Computed values

| formula | space group | theory | result |
|---|---|---|---|
| hexagonal cobalt aluminum germanide (CoAl₆Ge₂) | P6̄2m, No. 189 | PET-OMat-S (machine-learned potential) | G_VRH 17.92 GPa; E_Hill 49.88 GPa; elastic stiffness c11 110.1 GPa; elastic stiffness c12 92.18 GPa; elastic stiffness c13 45.12 GPa; elastic stiffness c33 114.4 GPa |
| monoclinic potassium iron silver fluoride (KFeAgF₆) | C2, No. 5 | GGA-PBEsol | G_VRH 10.27 GPa; E_Hill 27.05 GPa; maximum local spin moment 3.511 Bohr magnetons; isotropic Poisson ratio (VRH) 0.317; speed of sound (longitudinal, polycrystalline) 3.321 km/s; polycrystalline transverse sound velocity 1.718 km/s |